DFT results

Compound, Symmetry, Case, Theory, Remark, Result
Ti4GeSe10, P-3m1, -, PET-OMAD-S (machine-learned potential), doubtful: it includes the strain energy of another functional's geometry, formation enthalpy -0.94 eV atom⁻¹
CaCdOS, P63mc, +0.5% uniaxial strain along [0001], r²SCAN, -, volume 19.7 A^3/atom
HfTa2C, Cmmm, -, MACE-MPA-0 (machine-learned potential), -, lowest zone-centre optic mode frequency (negative when imaginary) 43.23 1/cm
AlSe2, P-1, -, rev-vdW-DF2, -, volume 25.8 A^3/atom